* cadmium telluride (space group F-43m), (111)[1-10] shear loading, all other σ_ij = 0: r²SCAN Cd-Te bond length (most elongated bond of this type) under a shear strain of 38.5% 2.927 Å, Cd-Te bond length (most elongated bond of this type) under a shear strain of 40.2% 2.934 Å, Cd-Te bond length (most elongated bond of this type) under a shear strain of 42% 2.942 Å